Computed values

DFT-r2SCAN predicts that a substitutional Zr impurity at the Nb site ($\mathrm{Zr_{Nb}}$) in Nb$_{4}$N$_{3}$ (I4/mmm, No. 139) (most favorable crystallographically distinct site) (remark: not checked against measurements) has a Zr impurity formation energy, referenced to bulk Zr and bulk Nb of -1.14 eV.
a mean-field microkinetic model on optB88-vdW//rev-vdW-DF2 (worse than guessing on published processes) gives thermal ALD of Ir on Ir(100) from Ir(MeCp)(chd), then N2H4 (doses: 10 Pa for 2 s then 100 Pa for 10 s, with 5 s purges, chd: 1,3-cyclohexadiene) (remark: this model missed its lab check; the precursor already loosens a ligand as it lands; the model has no sink for the precursor's carbon, so any that stays limits growth; self-limited growth) a net growth per cycle of iridium at a deposition temperature of 400 °C of 4.0 atoms/nm².
r²SCAN+rVV10//rev-vdW-DF2 predicts that the reaction Si3H8* → SiH3SiHSiH3* + H* on Si-terminated CoSi2(111) precovered with 3.6 CO per nm² (1.12 nm² cell) (remark: the same calculation in rev-vdW-DF2 missed its lab check on clean surfaces' barriers; an adsorbed state may be short-lived) has a reverse activation energy relative to the separately adsorbed products of 1.34 eV.
ωB97X-D3(BJ) predicts that the gas-phase protolysis Co(CH2CHCH2)(CO)3 + (CH3)2NNH2 → Co(CH3N(CH3)NH)(CO)3 + CH3CHCH2 has an interatomic distance R(Co-N) of the newly created bond in the first product of 1.92 Å, a Mayer bond order between the newly bonded Co and N atoms in the first product of 1.29, a Co Hirshfeld charge (first product) of -0.03 e, a r_H–C (new bond in product 2) of 1.10 Å and a MBO of the newly formed H–C bond in product 2 of 0.96.
HSE06 ΔSCF on r²SCAN+rVV10 geometries predicts that an O atom (in C9H17N2O3Zr; bonded to C and O, and to Zr of the surface) of the adsorbed product of the step O-Zr(C5H5)(NMe2)2* + O3 → O-Zr(C5H5)(NMe2)(NMeCH2-OOOH)* (earlier: ZrCp(NMe2)3 binds at O-H and loses NMe2 as HNMe2) on ZrO$_{2}$($\bar{1}$11) (monoclinic, hydroxylated, bridging OH at 4.5 nm⁻²) (adsorbed at a surface density of 0.75 × 10¹⁴ per cm²) (remark: not checked against measurements; the product may have lower forms; less sure, as electrons probably drifted into a level that the hole pulls down) has an O 1s binding energy shift relative to O bonded to O in gas-phase O$_{3}$ of -3.55 eV.
PBEsol on r²SCAN+rVV10 geometries predicts that an isolated slab with 6 metal-atom layers built from bulk P21/c Hf$_{0.5}$Zr$_{0.5}$O$_{2}$ in the (001) orientation (Hf/Zr alternating planes, 2×1 cell, bare surfaces, 2 Nd_Hf and 1 V_O per 53 Å² cell, dopants in the central layers) (remark: not checked against measurements; its sign can depend on which middle layer the dopants took) has a vacuum-level step of the doped film minus that of the undoped film (each as the originally higher-level face minus the other) of -0.24 eV.
HSE06 on r²SCAN geometries gives an O atom (bonded to 1 In and 2 Ga; 3.12 Å from the defect) at interstitial H (charge -1; as H on metal; nearest metals Ga at 1.5 Å, Ga at 2.3 Å, Ga at 2.9 Å, Ga at 3.3 Å and In at 3.4 Å) in amorphous In-Ga oxide (In:Ga = 1:5) (remark: such values missed their lab check; a learned potential made the glass; usually not the lowest form at this charge) a ¹⁷O quadrupolar coupling constant C_Q of 4.74 MHz.
HSE06 on r²SCAN geometries predicts that an O atom (neighbours Ga at 1.82 Å (which has 4 O), Zn at 1.93 Å (4 O), Ga at 1.93 Å (4 O); 2.91 Å from the defect) at an O vacancy (charge 0; the missing O was bonded to 2 In and 1 Ga; nearest metals Ga at 1.5 Å, In at 1.7 Å, In at 2.2 Å, Ga at 3.3 Å and Ga at 3.5 Å) in amorphous multicomponent oxide with In, Ga and Zn cations in a mole ratio of 1:1:2 (remark: such values missed their lab check; a learned potential made the glass) has a ¹⁷O quadrupolar coupling constant C_Q of 5.35 MHz and a quadrupolar asymmetry of 0.72.
DFT-r2SCAN gives an O atom (bonded to 3 Ga; 3.73 Å from the defect) at interstitial H (charge +1; as a hydroxyl; nearest metals Ga at 2.4 Å, Ga at 2.5 Å, Ga at 2.7 Å, Ga at 3.1 Å and Ga at 3.4 Å) in a-Ga-Zn-O (cation ratio Ga:Zn = 5:1) (remark: not checked against measurements; a learned potential made the glass; includes a lasting rearrangement of the glass; without the cell's charged background, about 0.2 eV higher per unit of positive charge; with the core hole its sign may differ) an O 1s BE shift (initial state only) vs. mean O BE of the defect-free film of 0.46 eV and an initial-state ΔBE(O 1s) vs. the same atom without the defect of 0.81 eV.
r²SCAN+rVV10 gives the band of the N-C stretch of CH2 bonded to C and N (mixed with the N-C stretch of CH3 bonded to N; the higher in wavenumber of 2 such; one mode per cell) at the reacting site after the step O-H* + Hf(NEtMe)4 → O-Hf(NEtMe)3* + HNEtMe on α-cristobalite SiO2(101) with 4.9 single silanols per nm² (1.6 nm² cell) (remark: the product may have lower forms) a ⟨d⟩ of the stretching bonds of 1.459 Å, a Cartesian spring constant between the bonded atoms along the internuclear axis of 18.0 eV/Å² and a relative contribution of the named vibration to the band of 40 %.
B3LYP-D4/C-PCM with no outer waters predicts that aqueous-phase [La(C$_{6}$H$_{5}$O$_{7}$)(OH)(H$_{2}$O)$_{5}$]− (square antiprismatic, singlet, ligand bound by 2 carboxyl O, protonated at alcohol O; ligand, in any protonation state: citrate) has a smallest bond length r(La–O) to a ligand carboxyl group of 2.554 Å, a longest La–O(carboxyl) bond length of 2.559 Å, a length of the La–O(H) bond of 2.427 Å, a shortest La–O(aqua) bond length of 2.613 Å and a longest La–O(aqua) distance of 2.796 Å.
DFT-HSE06 gives a substitutional N impurity at the O site paired with a missing Zn atom ($\mathrm{N_{O}}$–$\mathrm{v_{Zn}}$) in zinc monoxide (total spin moment of 1 μB in the +2 charge state and 2 μB in the +1 charge state) (remark: one charge is never the lowest (negative U); the same atoms are lower as another defect; it has rearranged away from the named sites; one vibration describes it poorly; from an extrapolated curve; such values missed their lab check) a Huang–Rhys factor S for relaxation in charge state +2 from the geometry of charge state +1 of 34 and a Huang–Rhys factor S for relaxation in charge state +1 from the geometry of charge state +2 of 110.
DD-PBE0 on HSE06 geometries gives B on C's site next to Mg on C's site in C (Fd-3m) (charge 0, spin 1/2, about Cs symmetry, nucleus: Mg with 11 C at 1.87 to 2.59 Å and 1 B at 1.88 Å, part of the defect, 1.92 Å from the atom with the most spin) (remark: the isotropic part lacks core polarization) a ²⁵Mg Fermi contact term a$_{iso}$ of 15.7 MHz and an axial component b of the ²⁵Mg hyperfine tensor (A$_{∥}$ = A$_{iso}$ + 2b) of -5.73 MHz.
ωB97X-D3(BJ) gives the gas-phase ligand-exchange reaction WH$_{2}$(O)Cl$_{2}$ + AlH$_{3}$ → WH$_{3}$(O)Cl + AlH$_{2}$Cl a ΔS of reaction at 1 bar and 298 K of 15.7 J/(mol K) and a ZPE contribution to the enthalpy of reaction of 5.0 kJ mol⁻¹.
LAK on r²SCAN geometries predicts that a Zn atom (bonded to 4 O; 2.97 Å from the defect) at interstitial H (charge -1; as H on metal; nearest metals Zn at 1.8 Å, In at 2.0 Å, Zn at 2.8 Å, Zn at 3.0 Å and In at 3.0 Å) in amorphous In-Zn oxide (In:Zn = 1:2) (remark: such values missed their lab check; a learned potential made the glass; usually not the lowest form at this charge) has a ⁶⁷Zn NQCC (C_Q) of 46.2 MHz.
r²SCAN+rVV10 predicts that an I atom (bonded to Hf, and to 2 Hf of the surface) of intact adsorbed HfI4 on clean m-HfO$_{2}$($\bar{1}$11) (adsorbed at a surface density of 0.76 × 10¹⁴ per cm²) has an I-Hf bond distance of 3.01 Å, a shortest adsorbate–surface I–Hf distance of 3.22 Å, an I-Hf bond length to surface (max) of 3.33 Å and a height relative to the topmost heavy atom of the surface before adsorption of 1.5 Å.
DFT-r2SCAN gives an In atom (bonded to 4 O; 3.70 Å from the defect) at interstitial H (charge -1; as H on metal; nearest metals In at 1.8 Å, In at 2.3 Å, In at 2.4 Å, In at 3.6 Å and In at 3.7 Å) in a-In-Zn-O (cation ratio In:Zn = 5:1) (remark: not checked against measurements; a learned potential made the glass; usually not the lowest form at this charge; includes a lasting rearrangement of the glass; without the cell's charged background, about 0.2 eV higher per unit of positive charge; with the core hole its sign may differ) an In 1s BE shift (initial state only) vs. mean In BE of the defect-free film of 0.31 eV and an initial-state ΔBE(In 1s) vs. the same atom without the defect of -0.34 eV.
DFT-r2SCAN predicts that a free-standing (110) slab, 0.42 nm thick, of platinum dialuminide (Fm$\bar{3}$m, No. 225) (thickness of 2 atomic planes) (remark: not checked against measurements) has an E − E$_{bulk}$ per atom at 0 K of 0.797 eV per atom and an excess energy normalized by the nominal surface area at 0 K of 1.56 J m⁻².
harmonic transition-state theory on r²SCAN+rVV10//rev-vdW-DF2 gives CH$_{3}$C* dissociating to CH$_{2}$C* + H* on Al/Cu-terminated η2-CuAl(001) (b < c < a) (remark: the same calculation in rev-vdW-DF2 missed its lab check on barriers) a log10 of the rate constant of the forward reaction in s⁻¹ at 200 °C of -0.4, a log10 of the rate constant of the forward reaction in s⁻¹ at 300 °C of 1.8, a log10 of the rate constant of the forward reaction in s⁻¹ at 400 °C of 3.3 and a log10(k$_{rev}$/s⁻¹) at 300 °C, per site at unit coverages of 7.4.
r²SCAN with HSE06 band edges predicts that In on La's site in hexagonal La2O3 (P-3m1) (with the pure elements as reservoirs) (remark: not checked against measurements) has a ΔH$_{f}$ (E$_{F}$ = E$_{VBM}$ + E$_{g}$/2) of 5.53 eV and a ground-state defect charge for E$_{F}$ − E$_{V}$ = E$_{g}$/2 of 0.00 e.
DFT-PBEsol gives RP-phase Sr$_{5}$Ti$_{4}$O$_{13}$ co-doped with 1 La at the Sr site and 1 Al at the Ti site per 2 f.u. (lowest-energy arrangement found, stress-free, space group P1, axes of the ideal Ruddlesden-Popper cell with a ≤ b) (remark: the same calculation in PBEsol on the r2SCAN+rVV10 structure missed its lab check) an ε$_{∞}$ along a of 5.57, an optical dielectric constant along the b axis of 5.62 and an ε^∞_cc of 5.42.
HSE06 on r²SCAN+rVV10 geometries predicts that polar orthorhombic (Pca21) HfO2 with Sn on 6.25% of the cation sites ((111) film at +2% biaxial strain, one quasi-random Hf30Sn2O64 cell, uniform polarization reversal with the polar and spacer layers swapping roles) (remark: not checked against measurements; may be too low, as this method's own top may lie elsewhere) has a ΔE$_{sw}$ (switching barrier) of 12.8 meV per formula unit.
DFT (LDA) gives (Sr, Si)-codoped w-GaN with Sr on 25% and Si on 25% of cation sites (cell and ions relaxed to zero stress, one Ga$_{24}$Sr$_{12}$Si$_{12}$N$_{48}$ SQS cell, single ferroelectric domain) (remark: not checked against measurements; functionals disagree widely) an e$_{33}$ of 0.65 C/m².
ωB97M-V/SMD//B3LYP-D4 with 12 explicit outer waters and a learned potential's vibrations predicts that the aqueous conversion of [Ga(C5H10NO2S)(H2O)4]²⁺ (octahedral, singlet, ligand bound by 1 amine N and 1 carboxyl O) to [Ga(C5H11NO2S)(OH)(H2O)4]²⁺ (octahedral, singlet, ligand bound by 1 carboxyl O, protonated at amine N) (balanced by liquid water; ligand, in any protonation state: L-methioninate) (remark: not checked against measurements; unsure by about 10 kJ/mol) has a standard Gibbs free energy change at 25 °C of 11.0 kJ mol⁻¹.
PBE0-D3(BJ) on r²SCAN+rVV10 geometries predicts that one Kr atom in amorphous phase of Y$_{2}$Si$_{2}$O$_{7}$ (guest in the most stable position of one cell, its centre 2.58 Å from the nearest atom of the empty glass, nearest guest–host pair Kr–O at 2.79 Å) (remark: not checked against measurements; a learned potential made the glass) has an E$_{sol}$ (vs. free gas, < 0 if bound) of 0.60 eV.
rev-vdW-DF2 predicts that SiF$_{3}$ adsorbed on Si-terminated TaSi$_{2}$(10$\bar{1}$2) precovered with 3.9 Cl per nm² (supercell area of 1.53 nm²) has a net atoms-in-molecules (AIM) charge of the adsorbate of -0.35 e, a work function change upon adsorption, ΔΦ of 0.22 eV and a highest unscaled harmonic adsorbate frequency ω$_{max}$ of 887 1/cm.
r²SCAN on HSE06 geometries gives a substitutional Sc impurity at the Hf site paired with a substitutional Ta impurity at the Hf site ($\mathrm{Sc_{Hf}}$–$\mathrm{Ta_{Hf}}$) in ordered Hf$_{0.5}$Zr$_{0.5}$O$_{2}$ (Pc, No. 7) (polar orthorhombic phase, Hf and Zr in alternate (001) planes, charge +1, spin 1/2, about C1 symmetry, nucleus: O with 1 Hf at 2.02 Å, 1 Zr at 2.13 Å and 1 Sc at 2.15 Å, 2.68 Å from the atom with the most spin) (remark: in a test radical the isotropic part was over 25% off the all-electron value) a ¹⁷O hyperfine coupling (A$_{xx}$ + A$_{yy}$ + A$_{zz}$)/3 of -12.2 MHz and a ¹⁷O anisotropic hfi parameter (A∥ − a)/2 of -13.1 MHz.
HSE06 on r²SCAN+rVV10 geometries gives rock salt Al$_{0.75}$Sc$_{0.25}$N with compensating vacancies on 2.08% of the cation sites and compensating vacancies on 2.08% of the N sites (cell and ions relaxed to zero stress, single Al$_{35}$Sc$_{12}$N$_{47}$ SQS cell) (remark: the same calculation in r2SCAN+rVV10 missed its lab check) an energy difference from the wurtzite phase, E − E$_{wurtzite}$ of 124.0 meV per formula unit.
harmonic transition-state theory on RPBE//rev-vdW-DF2 predicts that CHCHCCHCHC* → CHCHCCHCH* + C* on Rh(100) has a log10 of the rate constant of the forward reaction in s⁻¹ at 200 °C of 4.4, a log10 of the rate constant of the forward reaction in s⁻¹ at 300 °C of 5.9, a log10 of the rate constant of the forward reaction in s⁻¹ at 400 °C of 7.0 and a log10(k$_{rev}$/s⁻¹) at 300 °C, per site at unit coverages of 0.6.
r²SCAN+rVV10 gives single-layer SiTe with the SnS-type structure (homogeneous polarization reversal with the lattice held fixed) (remark: not checked against measurements; the gap closes away from the polar form, so it's sensitive to the k-mesh) a ferroelectric switching barrier of 105.81 meV per 4-atom cell.
PBEsol on HSE06 geometries gives a substitutional Ga impurity at the Al site paired with a substitutional N impurity at the O site ($\mathrm{Ga_{Al}}$–$\mathrm{N_{O}}$) in sapphire (aluminum(III) oxide) (charge 0, spin 1/2, about C1 symmetry, nucleus: Ga with 1 N at 1.89 Å and 5 O at 1.90 to 2.09 Å, part of the defect, 1.89 Å from the atom with the most spin) (remark: the isotropic part lacks core polarization) a ⁶⁹Ga isotropic hyperfine coupling of -80.8 MHz and a ⁶⁹Ga anisotropic hyperfine parameter b (A∥ = a + 2b) of 3.88 MHz.
CCSD(T) with measured sublimation enthalpies predicts that the reaction MoH2Cp2(g) + 9 O2(g) → Mo(s) + 8 CO2(g) + 2 CO(g) + 6 H2(g) has a ΔH(298 K) of reaction of -37.53 eV.